DFT results

[r2SCAN+SOC] ScInSe2 (R3m), As at the Se position (site 1 of 2), 1 out of 26 (remark: doubtful: it includes the strain energy of another functional's geometry): energy of substitution = 1.53 eV
[r2SCAN+rVV10] WMo3S6Te2 (P3m1), Re at the Mo position (site 1 of 3), 1 out of 9: energy of substitution = 1.84 eV
[rev-vdW-DF2] chalcopyrite CuGaTe2, Pt at the Ga position, 1 out of 8 (remark: doubtful: it includes the strain energy of another functional's geometry): energy of substitution = 1.34 eV
[PET-MAD-S 1.6 (machine-learned potential)] NiAl8 (I4/mmm), Si at the Al position (next to 11 Al and 1 Ni), 1 out of 24: energy of substitution = 0.60 eV
[HSE06 hybrid DFT] Ba2AuSn3 (Fmmm), Sb substituting for Sn (site 1 of 2), 1 in 12 (remark: doubtful: it includes the strain energy of another functional's geometry): energy of substitution = -0.25 eV
[DFT (PBEsol)] L21 MgNi2Sb, Ag at the Ni position, 1 out of 16: energy of substitution = 0.94 eV
[r2SCAN+SOC] LaCuS2 (P21/c), Te substituting for S (3-fold site), 1 in 16 (remark: doubtful: it includes the strain energy of another functional's geometry): energy of substitution = 1.17 eV
[r2SCAN meta-GGA] BaCo2S3 (Cmcm), Cl at the S position (4-fold site), 1 out of 12: energy of substitution = 0.41 eV
[HSE06 hybrid DFT] ordered NbW0.25Mo0.75 (P4/mmm), Cr at the Mo position (site 1 of 2), 1 out of 12: energy of substitution = 1.58 eV
[r2SCAN meta-GGA] MoBiF6 (R-3), Sb substituting for Bi, 1 in 4: energy of substitution = 0.88 eV
[HSE06 hybrid DFT] Hg3SSe2 (Cm), Cd at the Hg position (next to 1 S and 3 Se), 1 out of 18: energy of substitution = -0.95 eV
[PET-OMat-S (machine-learned potential)] L1₂-ordered Pt3Ag, Ni at the Ag position, 1 out of 8: energy of substitution = -0.26 eV
[r2SCAN+SOC] Cu2InAlO4 (Pmma), Ag substituting for Cu (site 1 of 2), 1 in 8 (remark: doubtful: it includes the strain energy of another functional's geometry): energy of substitution = 0.54 eV
[r2SCAN meta-GGA] akimotoite (MgSiO3) (R-3), Ge at the Mg position, 1 out of 8: energy of substitution = 6.23 eV
[HSE06 hybrid DFT] Pb3SSeTe (C2/m), P at the S position, 1 out of 6 (remark: doubtful: it includes the strain energy of another functional's geometry): energy of substitution = 1.92 eV
[r2SCAN meta-GGA] HfZr2PtAu2Al3 (Amm2), In at the Au position, 1 out of 8: energy of substitution = 1.22 eV
[DFT (PBEsol)] Mg5Pd4Sn (P4/mmm), Ca at the Mg position (site 3 of 3), 1 out of 20: energy of substitution = -0.19 eV
[DFT (PBEsol)] VNi2Al (Fm-3m), Sn at the Al position, 1 out of 8: energy of substitution = 0.88 eV
[r2SCAN meta-GGA] MoNi5 (P-62m), V substituting for Mo, 1 in 6: energy of substitution = -0.63 eV
[r2SCAN meta-GGA] TeSe3O (P1), Bi substituting for Se (site 4 of 6), 1 in 18: energy of substitution = 1.08 eV
[r2SCAN+D3(BJ)] Ti4Zr2C5 (C2/m), Nb at the Zr position, 1 out of 6: energy of substitution = 0.86 eV
[SevenNet-l3i5 (machine-learned potential)] Hf3Ge2 (P4/mbm), Mg at the Ge position, 1 out of 12: energy of substitution = 2.30 eV
[PET-OMAD-S (machine-learned potential)] SrAgP (P6_3/mmc), Ca at the Sr position, 1 out of 18: energy of substitution = 0.11 eV
[vdW-DF-C09] post-perovskite MgGeO3 (Cmcm), Pt at the Ge position, 1 out of 6 (remark: doubtful: it includes the strain energy of another functional's geometry): energy of substitution = 2.93 eV